transition-state theory on r2SCAN+rVV10 run on bare Cu(111), reaction Ru(tmm)(CO)3 → Ru(tmm)(CO)2* + CO* (Ru(tmm)(CO)3 = tricarbonyl(trimethylenemethane)ruthenium) at a full inhibitor layer of 1,2,4-triazole (bound by triazole → C2H2N3* + ½ H2; 5.4 per nm²), 1.48 nm² cell, gas at 10 Pa (remark: not checked against measurements; a spectator ligand has slipped on or left its metal; the inhibitors move aside, over an unknown barrier; with estimated vibrations) finished: log10 of the site-normalized net reaction rate in s⁻¹ at 150 °C, with competing channels neglected = -22.0, log10 of the site-normalized net reaction rate in s⁻¹ at 250 °C, with competing channels neglected = -18.0, log10 of the site-normalized net reaction rate in s⁻¹ at 350 °C, with competing channels neglected = -15.2
transition-state theory on ωB97M-V//r2SCAN+rVV10 run on a-HfO2 with an OH site density of 6.7 sites/nm², reaction O-H* + HfCl4 → O-HfCl3* + HCl at a full inhibitor layer of CF3C2H4SH (bound by CF3C2H4SH + OH* → C3H4SF3* + H2O; 3.3 per nm²), supercell area 1.19 nm², p_gas = 10 Pa (remark: not checked against measurements; an unconfirmed saddle; one patch of a glass that a learned potential made; the separated products may be too high; with estimated vibrations) finished: log10 of the site-normalized net reaction rate in s⁻¹ at 150 °C, with competing channels neglected = 4.2, log10 of the site-normalized net reaction rate in s⁻¹ at 250 °C, with competing channels neglected = 4.1, log10 of the site-normalized net reaction rate in s⁻¹ at 350 °C, with competing channels neglected = 4.1
transition-state theory on optB88-vdW//r2SCAN+rVV10 run on clean (110) facet of W, reaction HfCl4 → HfCl3* + Cl* at a full inhibitor layer of benzoic acid (bound by PhCOOH → C7H5O2* + ½ H2; 2.0 per nm²), less one molecule per cell,, supercell area 1.48 nm², p_gas = 10 Pa (remark: not checked against measurements; the product can fall back, so it assumes a further step that takes 1 s; with estimated vibrations) finished: log10 of the site-normalized net reaction rate in s⁻¹ at 150 °C, with competing channels neglected = -4.9, log10 of the site-normalized net reaction rate in s⁻¹ at 250 °C, with competing channels neglected = -3.9, log10 of the site-normalized net reaction rate in s⁻¹ at 350 °C, with competing channels neglected = -3.2
transition-state theory on optB88-vdW//r2SCAN+rVV10 run on amorphous SiO2 with 4.1 OH per nm², reaction O-H* + SiHCl3 → O-SiHCl2* + HCl, 1.45 nm² cell, gas at 10 Pa (remark: r2SCAN+rVV10 missed its lab check on sticking probabilities; a lower path may exist; one patch of a glass that a learned potential made; the adsorbed and transition states count from slightly different forms of the surface; the reference surface relaxed to a lower form; the slab has a lower form) finished: log10 of the site-normalized net reaction rate in s⁻¹ at 150 °C, with competing channels neglected = -3.7
transition-state theory on rev-vdW-DF2//r2SCAN+rVV10 run on clean TiN(100) surface, reaction ZrCl4 → ZrCl3* + Cl* at a full inhibitor layer of butanethiol (bound by BuSH → C4H9S* + ½ H2; 5.6 per nm²), supercell area 1.78 nm², p_gas = 10 Pa (remark: not checked against measurements; from a constrained structure, not a true saddle; other bonds change too; the inhibitors move aside, over an unknown barrier; the reference layer relaxed to a lower form; the top is only an upper limit; the top may be a constrained point on the way into the layer; with estimated vibrations) finished: log10 of the site-normalized net reaction rate in s⁻¹ at 150 °C, with competing channels neglected = -35.3, log10 of the site-normalized net reaction rate in s⁻¹ at 250 °C, with competing channels neglected = -28.7, log10 of the site-normalized net reaction rate in s⁻¹ at 350 °C, with competing channels neglected = -24.3